DFT results

Ruddlesden-Popper Sr4Ti3O10 with 1 La for Sr and 1 Na for Sr in 2 formula units (lowest arrangement found, stress-free, space group P1, the ideal Ruddlesden-Popper cell's axes a ≤ b) was studied in PBEsol on r2SCAN+rVV10 geometries (remark: not checked against measurements; the Ruddlesden-Popper cell can't hold tilts that may lower it), where its average BEC of La along a equals 4.31 e, its average La Born charge Z* parallel to b equals 4.07 e, its average Born effective charge of La along the c axis equals 3.73 e, its average BEC of Ti along a equals 6.87 e, its average Ti Born charge Z* parallel to b equals 6.85 e and its average Born effective charge of Ti along the c axis equals 5.68 e.